At the PET-OMAD-S (machine-learned potential) level, a (100) slab of SrCuPtGe₂ (I4̄m2) (12.9 Å film) shows a surface energy of 0.88 J m⁻².
According to r2SCAN+rVV10, a (010) slab of MnPt₃Cu (Cmcm) (9.2 Å film) (remark: not the ground state; doubtful: it includes the strain energy of another functional's geometry) has a surface energy of 2.13 J m⁻².
According to MACE-MPA-0 (machine-learned potential), a (100) slab of D022 WNi₃ (7.1 Å film) has a surface energy of 2.86 J m⁻².
At the MS-PBEl level, the (110) surface of CaLa2Ni2 (Cmmm) (12.1 Å film) (remark: doubtful: it includes the strain energy of another functional's geometry) shows a surface energy of 0.83 J m⁻².
According to WC, a (110) slab of CsCl-type LaAg (Pm3̄m) (10.6 Å film) (remark: doubtful: it includes the strain energy of another functional's geometry) has a surface energy of 0.84 J m⁻².
According to r2SCAN+SOC, a (101̄0) slab of Ca₂VIr₃ (P6₃/mmc) (4.7 Å film) (remark: doubtful: it includes the strain energy of another functional's geometry) has a surface energy of 1.57 J m⁻².
At the DFT-PBEsol level, a (112̄0) slab of NaCrSe₂ (R3m) (7.4 Å film) shows a surface energy of 0.71 J m⁻².
At the DFT-r2SCAN level, a (001) slab of germanium ditelluride (C2/c) (20.1 Å film) shows a surface energy of 0.41 J m⁻².